{"compound": "bimolecular gas-phase exchange Co(CH2CHCH2)(CO)3 + BCl3 → CoCl(CO)3 + BCl2CH2CHCH2", "method": "ωB97X-D3(BJ)", "Co–Cl internuclear separation for the new bond in the first-listed product [Å]": 2.15, "Mayer bond order of the new Co-Cl bond in the first product": 0.94, "Hirshfeld atomic charge of cobalt in product 1 [e]": 0.06, "B-C bond length in the second product (bond formed by the reaction) [Å]": 1.57, "Mayer bond order (MBO) of the newly formed B–C bond in the second product": 1.14, "Hirshfeld partial charge q(B) in the second product [e]": 0.18}